Simulation summary

cubic PbMg$_8$Hf$_7$F$_{48}$ (Fm$\bar{3}$m), (210) slab by r2SCAN (remark: may be polar) → E$_{surf}$ 0.85 J/m2
KLi2TaSi4O12 (C2), (001) surface by r2SCAN (remark: may be polar) → E$_{surf}$ 0.98 J/m2
CaTe (P63/mmc), (20-21) surface by r2SCAN → E$_{surf}$ 0.58 J/m2
monoclinic CaMo$_2$O$_7$ (P2$_1$), (010) slab by r2SCAN → E$_{surf}$ 0.18 J/m2